DFT results

MgZnO2(Pmc21):Nb_Mg 12.5%, 2.6×10²¹ cm⁻³, atomically ordered alloy, neutral dopants on a regular lattice, r2SCAN cell of the dopant-free crystal, SOC off
functional: r2SCAN
remark: not checked against measurements
first moment of the lowest majority-spin Nb d conduction-band level above the VBM: 3.35 eV
lower edge of the lowest majority-spin Nb d band in the conduction band relative to the VBM: 3.27 eV
E_top − E_VBM of the lowest majority-spin Nb d resonance in the conduction band: 3.46 eV
filling fraction of the lowest majority-spin Nb d level resonant with the conduction band: 100 %
Nb weight of the lowest majority-spin Nb d level in the conduction band: 78 %